## AgSnBi (R3̄m), (112̄0) facet, t_film = 9.0 Å
HSE06 results
remark: doubtful: it includes the strain energy of another functional's geometry
surface energy: 0.5 J/m²

## Ru₂Ir₂CuAl₃ (R3̄m), (101̄0) facet, t_film = 4.9 Å
HSE06 results
remark: doubtful: it includes the strain energy of another functional's geometry
surface energy: 2.9 J/m²

## Pb₄S₃Se (P2₁/m), (001) facet, t_film = 11.9 Å
PET-OMat-S (machine-learned potential) results
surface energy: 0.1 J/m²

## ScIn2AlN4 (R3m), (11-20) surface, 4.7 Å film
vdW-DF3-opt2 results
remark: doubtful: it includes the strain energy of another functional's geometry
surface energy: 2.3 J/m²

## Ca₂CdBi₂ (Cmc2₁), (010) facet, t_film = 17.5 Å
MACE-MPA-0 (machine-learned potential) results
surface energy: 0.5 J/m²

## ZrTaW₂C₄ (P2₁/m), (100) facet, t_film = 11.9 Å
r2SCAN+SOC results
remark: doubtful: it includes the strain energy of another functional's geometry
surface energy: 3.2 J/m²

## ScAgSnS₃ (Cmcm), (010) facet, t_film = 13.7 Å
PBEsol results
surface energy: 0.2 J/m²

## Hf₂GaN (P6₃/mmc), (101̄0) facet, t_film = 8.3 Å
HSE06 results
remark: doubtful: it includes the strain energy of another functional's geometry
surface energy: 2.4 J/m²

## SrMgAg₅ (I4̄m2), (100) facet, t_film = 3.6 Å
HSE06 results
remark: doubtful: it includes the strain energy of another functional's geometry
surface energy: 0.8 J/m²

## InGa₂N₂As (P3m1), (112̄0) facet, t_film = 3.6 Å
r2SCAN results
surface energy: 0.5 J/m²

## C14 HfFe₂ (P6₃/mmc), (101̄0) facet, t_film = 8.4 Å
r2SCAN results
surface energy: 2.5 J/m²

## Mg₂Zn₃Se₂Te₃ (R3m), (112̄0) facet, t_film = 6.4 Å
PBEsol results
surface energy: 0.4 J/m²